Computed values

With r²SCAN, we obtain for orthorhombic Hf3Ge4 (No. 63) a formation energy of -0.52 eV/atom.